DFT results

At the PBEsol level, zinc-blende ZnS (F-43m, no. 216) (+2% isotropic strain within the (001) plane) shows a calculated band gap of 1.92 eV. Experiment gives unstrained ZnS (zincblende, F-43m) a band gap of 3.8 eV (direct).